First-principles data

Formula, Space group, Case, Theory, Result
AgCu6, "Immm, #71", "(110)-oriented surface, slab thickness = 8.4 Å", r2SCAN, density of electronic states g(E) within roughly 0.2 eV on either side of the Fermi level 0.307 states/eV per atom
FeCo4, "I4/m, #87", "(110)-oriented surface, slab thickness = 13.2 Å", WC, density of electronic states g(E) within roughly 0.2 eV on either side of the Fermi level 1.207 states/eV per atom; spin polarization near the Fermi level -75.95 %; largest local magnetic moment (spin contribution) 2.696 μB